Calculated properties

bare W(110), surface W atom (bonded to 10 W, and to N of the adsorbate; 0.2 Å above the adsorbate-free surface's top heavy atom; one of 3 alike) beside intact adsorbed Zr(NMe2)4, coverage 0.88 per nm² by RPBE ΔSCF on r²SCAN+rVV10 geometries (remark: its lab check passed, but had no case like this; at best metastable, as a reacted form is lower) => EB(W 4f7/2) (EF = 0, calibrated to one experimental line) 31.27 eV, XPS chemical shift of W 4f7/2 from the substrate component -0.12 eV